Calculations on rhombohedral Fe-Cl boracite (Fe3B7O13Cl) in R3c (at 300 K) with r2SCAN+U yield a phonon frequency at which cumulative κ_lat reaches 50% of the total of 71 1/cm and a phonon frequency at which cumulative κ_lat reaches 90% of the total of 230 1/cm.
Calculations on WOF3 in P212121 (at 300 K) with r2SCAN+U yield a phonon frequency at which cumulative κ_lat reaches 50% of the total of 40 1/cm and a phonon frequency at which cumulative κ_lat reaches 90% of the total of 318 1/cm.
With r2SCAN meta-GGA, we obtain for orthorhombic calcium platinum oxide (CaPt3O6) in Cmmm (at 300 K) a phonon frequency at which cumulative κ_lat reaches 50% of the total of 74 1/cm and a phonon frequency at which cumulative κ_lat reaches 90% of the total of 168 1/cm.
Calculations on CdSc2S4 thiospinel (at 600 K) with r2SCAN meta-GGA yield a phonon frequency at which cumulative κ_lat reaches 50% of the total of 42 1/cm and a phonon frequency at which cumulative κ_lat reaches 90% of the total of 144 1/cm.
Calculations on Ruddlesden-Popper bilayer calcium ruthenate (at 300 K) with r2SCAN meta-GGA yield a phonon frequency at which cumulative κ_lat reaches 50% of the total of 71 1/cm and a phonon frequency at which cumulative κ_lat reaches 90% of the total of 195 1/cm.
With r2SCAN meta-GGA, we obtain for orthorhombic SrBiO2Cl in Cmcm (at 300 K) a phonon frequency at which cumulative κ_lat reaches 50% of the total of 54 1/cm and a phonon frequency at which cumulative κ_lat reaches 90% of the total of 373 1/cm.
With r2SCAN+rVV10, we obtain for rhombohedral CdInSbTe in R3m (at 300 K) a phonon frequency at which cumulative κ_lat reaches 50% of the total of 27 1/cm and a phonon frequency at which cumulative κ_lat reaches 90% of the total of 59 1/cm.
With r2SCAN meta-GGA, we obtain for LiMnAs in P4/nmm (at 300 K) a phonon frequency at which cumulative κ_lat reaches 50% of the total of 60 1/cm and a phonon frequency at which cumulative κ_lat reaches 90% of the total of 176 1/cm.
With r2SCAN meta-GGA, we obtain for tetragonal strontium magnesium ruthenium oxide (Sr10MgRu4O20) in I4/m (at 300 K) a phonon frequency at which cumulative κ_lat reaches 50% of the total of 60 1/cm and a phonon frequency at which cumulative κ_lat reaches 90% of the total of 183 1/cm.
Calculations on trigonal zinc manganese selenide (ZnMnSe2) in P3m1 (at 300 K) with r2SCAN meta-GGA yield a phonon frequency at which cumulative κ_lat reaches 50% of the total of 43 1/cm and a phonon frequency at which cumulative κ_lat reaches 90% of the total of 90 1/cm.
With r2SCAN meta-GGA, we obtain for tetragonal GaOF in P41212 (at 300 K) a phonon frequency at which cumulative κ_lat reaches 50% of the total of 72 1/cm and a phonon frequency at which cumulative κ_lat reaches 90% of the total of 197 1/cm.
With r2SCAN meta-GGA, we obtain for tetragonal Be2SnSiP4 in I-4 (at 300 K) a phonon frequency at which cumulative κ_lat reaches 50% of the total of 59 1/cm and a phonon frequency at which cumulative κ_lat reaches 90% of the total of 172 1/cm.
With r2SCAN meta-GGA, we obtain for orthorhombic barium difluoride (at 300 K) a phonon frequency at which cumulative κ_lat reaches 50% of the total of 46 1/cm and a phonon frequency at which cumulative κ_lat reaches 90% of the total of 138 1/cm.
Calculations on monoclinic strontium magnesium phosphide (Sr2Mg2P3) in C2/m (at 300 K) with r2SCAN meta-GGA yield a phonon frequency at which cumulative κ_lat reaches 50% of the total of 51 1/cm and a phonon frequency at which cumulative κ_lat reaches 90% of the total of 159 1/cm.
Calculations on tetragonal Nb-Fe-Ni-Sn compound Nb2FeNiSn2 in I-42d (at 300 K) with r2SCAN meta-GGA yield a phonon frequency at which cumulative κ_lat reaches 50% of the total of 78 1/cm and a phonon frequency at which cumulative κ_lat reaches 90% of the total of 178 1/cm.
Calculations on orthorhombic lithium strontium niobium oxide (Li6Sr3Nb2O11) in Pmma (at 300 K) with r2SCAN meta-GGA yield a phonon frequency at which cumulative κ_lat reaches 50% of the total of 56 1/cm and a phonon frequency at which cumulative κ_lat reaches 90% of the total of 169 1/cm.